DFT results

Compound & Space group & System & Functional & Remark & Result \\
\hline
gas-phase DEA reaction TeO$_{2}$Cl + e⁻ → TeOCl + O⁻ & - & - & ωB97M-V//ωB97X-D3(BJ) & not checked against measurements & thermochemical threshold at 0 K 0.82 eV \\
C & Fd$\bar{3}$m, No. 227 & under uniaxial tension along [221], all other stress components relaxed & r²SCAN & - & ΔV/V$_{0}$ at 13.8% tensile strain 12.4 %; ΔV/V$_{0}$ at 14.4% tensile strain 12.9 %; ΔV/V$_{0}$ at 15% tensile strain 13.4 % \\